DFT results

Q: What does ωB97M-V/SMD//B3LYP-D4 give for HF attack, with H3O⁺, on the Si-Si bond of Si(OH)2-Si in water, at an edge site of a ten-atom Si cluster capped with H that models a Si(100) surface (extra explicit H2O: 3, etchant: 1 mol/L, preassociated, mechanism: associative) (remark: this method missed its lab check; the change with temperature is unreliable; a lower path may exist)?
A: The effective activation Gibbs energy at 80 °C (maximum rise above the lowest preceding minimum, reactants included) is 91.7 kJ mol⁻¹ and the log10 of the reaction rate per bond in 1/s from the Eyring equation at 80 °C with the preassociated etchant complex at 1 M is -0.7.

Task: estimate the ωB97M-V/SMD//B3LYP-D4 result for H2O2 + F⁻ (aq) oxidation of the Si–C bond of the SiC or SiCO cluster model Si(OH)F2–CH2SiH3 (3 extra explicit H2O, preassociated etchant at 1 mol/L, multistep oxidation) (remark: this method missed its lab check; the change with temperature is unreliable; probably too high, as this functional overestimates saddles with a long O-O bond).
Answer: effective activation Gibbs energy at 80 °C (maximum rise above the lowest preceding minimum, reactants included) 130.9 kJ mol⁻¹ and log10 of the reaction rate per bond in 1/s from the Eyring equation at 80 °C with the preassociated etchant complex at 1 M -6.5

Task: estimate the ωB97M-V/SMD//B3LYP-D4 result for the oxidation by aqueous ClO⁻ of the Si-Si bond at a (100)-like Si(OH)2-Si edge site of the H-terminated Si10 cage model of silicon (single-step oxidation in 1 M etchant, 3 extra water molecules treated explicitly) (remark: this method missed its lab check; the change with temperature is unreliable; only the oxidant's O transfer was searched, and its Cl transfer may be much faster).
Answer: effective activation Gibbs energy at 80 °C (maximum rise above the lowest preceding minimum, reactants included) 44.0 kJ mol⁻¹ and log10 of the per-bond transition state theory rate in s⁻¹ at 80 °C in 1 M etchant 6.4

Q: What does ωB97M-V/SMD//B3LYP-D4 give for H3PO4-mediated hydrolytic rupture of the Si-H bond in Si(OSiH3)2(SiH3)-H (aq), a cluster model of the native oxide on Si (plus 3 explicit H2O, etchant conc. 1 M, proceeding associatively) (remark: this method missed its lab check; the change with temperature is unreliable)?
A: The effective activation Gibbs energy at 80 °C (maximum rise above the lowest preceding minimum, reactants included) is 116.0 kJ mol⁻¹, the log10 of the per-bond transition state theory rate in s⁻¹ at 80 °C in 1 M etchant is -4.3, the effective activation Gibbs energy at 160 °C (maximum rise above the lowest preceding minimum, reactants included) is 134.7 kJ mol⁻¹ and the log10 of the per-bond transition state theory rate in s⁻¹ at 160 °C in 1 M etchant is -3.3.

Task: estimate the ωB97M-V/SMD//B3LYP-D4 result for the aqueous cleavage of the Hf-O bond of Hf(OH)3-OHf(OH)3 (a cluster model of HfO2) by water (6 further explicit waters, in pure water, hydrolysis) (remark: this method missed its lab check; the change with temperature is unreliable; the metal has fewer neighbors than in many solids, so may react far more easily than its film; the metal may hold too few waters; ωB97M-V's barriers on metals are below measured ones; forms with a further bridge, which can be much lower, were left out).
Answer: effective activation Gibbs energy at 80 °C (maximum rise above the lowest preceding minimum, reactants included) 50.0 kJ mol⁻¹, log10 of the pseudo-first-order Eyring rate constant per bond in s⁻¹ at 80 °C in pure water 5.5, effective activation Gibbs energy at 160 °C (maximum rise above the lowest preceding minimum, reactants included) 50.6 kJ mol⁻¹ and log10 of the pseudo-first-order Eyring rate constant per bond in s⁻¹ at 160 °C in pure water 6.8

Task: estimate the ωB97M-V/SMD//B3LYP-D4 result for F⁻(aq) with NH4⁺(aq) cleaving the Si-Si bond of SiH(OH)-Si on an edge of a ten-atom silicon cluster capped with H modelling a (100) surface (extra explicit H2O: 3, etchant: 1 mol/L, preassociated, mechanism: associative) (remark: this method missed its lab check; the change with temperature is unreliable; B3LYP-D4 and ωB97M-V disagree, so the saddle may be misplaced).
Answer: effective activation Gibbs energy at 80 °C (maximum rise above the lowest preceding minimum, reactants included) 53.3 kJ mol⁻¹ and log10 of the reaction rate per bond in 1/s from the Eyring equation at 80 °C with the preassociated etchant complex at 1 M 5.0

Task: estimate the ωB97M-V/SMD//B3LYP-D4 result for the wet-etch step in which aqueous HF2⁻ breaks the Si-O bond of the SiO2 cluster model Si(OH)2F-OSi(OH)3 (plus 2 explicit H2O, etchant conc. 1 M, proceeding associatively) (remark: this method missed its lab check; the change with temperature is unreliable).
Answer: effective activation Gibbs energy at 80 °C (maximum rise above the lowest preceding minimum, reactants included) 39.0 kJ mol⁻¹ and log10 of the per-bond transition state theory rate in s⁻¹ at 80 °C in 1 M etchant 7.1

Task: estimate the ωB97M-V/SMD//B3LYP-D4 result for the aqueous oxidation of the Ge-Ge bond of Ge(OH)2-Ge on an edge of a ten-atom cage cut from germanium and capped with H, as on a (100) face (a cluster model of germanium) by H2O2 (single-step oxidation in 1 M etchant, 3 extra water molecules treated explicitly) (remark: this method missed its lab check; the change with temperature is unreliable; ωB97M-V's barriers for Ge and SiGe are far above those from measured etch rates).
Answer: effective activation Gibbs energy at 80 °C (maximum rise above the lowest preceding minimum, reactants included) 142.8 kJ mol⁻¹ and log10 of the per-bond transition state theory rate in s⁻¹ at 80 °C in 1 M etchant -8.3

Task: estimate the ωB97M-V/SMD//B3LYP-D4 result for Si–H bond breaking in the silicon cluster model Si(SiH3)2F–H by the OH⁻ anion and N(CH3)4⁺ cation in aqueous solution (extra explicit H2O: 3, etchant: 1 mol/L, preassociated, mechanism: associative) (remark: this method missed its lab check; the change with temperature is unreliable).
Answer: effective activation Gibbs energy at 80 °C (maximum rise above the lowest preceding minimum, reactants included) 53.8 kJ mol⁻¹ and log10 of the reaction rate per bond in 1/s from the Eyring equation at 80 °C with the preassociated etchant complex at 1 M 4.9

Task: estimate the ωB97M-V/SMD//B3LYP-D4 result for the aqueous cleavage of the Si-C bond of Si(OH)3-CH2Si(OH)3 (a cluster model of SiC or SiCO) by F⁻ (3 further explicit waters, etchant at 1 mol/L, associative path) (remark: this method missed its lab check; the change with temperature is unreliable).
Answer: effective activation Gibbs energy at 80 °C (maximum rise above the lowest preceding minimum, reactants included) 138.2 kJ mol⁻¹ and log10 of the per-bond transition state theory rate in s⁻¹ at 80 °C in 1 M etchant -7.6